Computed values

Compound	Symmetry	Method	Volume [Å³/atom]
Ti-Co-Zn compound Ti3Co2Zn	P4/mmm	PBEsol	13.3